DFT results

compound & system & method & remark & initial-state Bader charge of Hf (no core hole) [e] & final-state partial charge on Hf from Bader analysis, including the charge of the core hole [e] \\
\hline
hydroxylated monoclinic HfO2(-111), with 2.3 terminal OH and 2.3 bridging OH per nm² & surface Hf atom (bonded to 6 O, and to Br of the adsorbate; 1.9 Å below the adsorbate-free surface's top heavy atom) beside the adsorbed product of the step O-HfBr3* + H2O → O-HfBr2(OH)* + HBr (earlier: HfBr4 binds at O-H and loses Br as HBr), coverage 0.76 per nm² & r2SCAN on r2SCAN+rVV10 geometries & the product may have lower forms & 2.62 & 2.74 \\